Calculated properties

## intermetallic Lu6Ni2Sn in Immm, structure optimized with r2SCAN, axes chosen so that c > b > a
LAK results
ρλ along the a axis at constant λ: 41.1 ×10⁻¹⁶ Ω m²
ρ₀λ product along b (constant mean free path approximation): 50.0 ×10⁻¹⁶ Ω m²
ρ₀λ product along c (constant mean free path approximation): 55.1 ×10⁻¹⁶ Ω m²
resistivity times electron mean free path (same λ for all states, from the directional mean of the conductivity): 48.0 ×10⁻¹⁶ Ω m²

## amorphous In-Ga oxide (In:Ga = 1:1), O atom (neighbours Ga at 1.84 Å (which has 4 O), Ga at 1.88 Å (5 O), In at 2.24 Å (5 O); 3.86 Å from the defect) at an O vacancy (charge +2; the missing O was bonded to 2 In and 1 Ga; nearest metals In at 2.1 Å, In at 2.7 Å, Ga at 3.0 Å, Ga at 3.1 Å and Ga at 3.2 Å)
r2SCAN ΔSCF results
remark: not checked against measurements; a learned potential made the glass; includes a lasting rearrangement of the glass; without the cell's charged background, about 0.2 eV higher per unit of positive charge
oxygen 1s core-level binding energy minus its mean value in the film without defects: -0.01 eV

## amorphous 1:1:4 indium-gallium-zinc oxide, O atom (bonded to 1 Ga and 3 Zn; 3.18 Å from the defect) at an O vacancy holding one H (charge -1; as H on metal; the missing O was bonded to 1 In and 3 Zn; nearest metals Ga at 1.5 Å, In at 1.8 Å, Zn at 2.5 Å, Zn at 2.6 Å and Zn at 3.3 Å)
HSE06 on r2SCAN geometries results
remark: such values missed their lab check; a learned potential made the glass; metals trap two of the electrons, and in HSE06 such forms are almost never as stable as charge +1
C_Q(¹⁷O): -2.68 MHz

## alpha-Al2O3 in R-3c, C on O's site, charge +3, C1 symmetry, local vibrational mode: the highest of 2
PBEsol at r2SCAN's lattice results
remark: its lab check passed, but had no case like this
vibrational frequency in the harmonic approximation: 1027 cm-1